Simulation summary

Task: estimate the HSE06-D3(BJ)//r2SCAN+rVV10 with a ωB97M-V cluster correction result for the reaction O-SiH2(NHtBu)* + H → O-SiH2* + tBuNH2 (ligand's removal by a hydrogen atom; following O-H* + SiH2(NHtBu)2 → O-SiH2(NHtBu)* + tBuNH2; the grafted Si is bonded to one O of the surface) on α-cristobalite SiO2(101) with 4.9 single silanols per nm² (1.63 nm² cell) (remark: not checked against measurements).
Answer: reactant adsorption energy (negative if bound) 0.03 eV and E_rxn (separated products vs. separated reactants) 0.66 eV

Task: estimate the RPBE//r2SCAN+rVV10 result for the reaction PH3(g) → PH2* + H* (dissociative adsorption) at the two atoms of one dimer (bare Si and bare Si) on clean strained Si(001)-(2×1), ε∥ = −1.5% (A = 2.29 nm² per surface cell) (remark: not checked against measurements).
Answer: reactant adsorption energy (negative if bound) -0.69 eV and ΔE_rxn from the separated reactants to the product -1.70 eV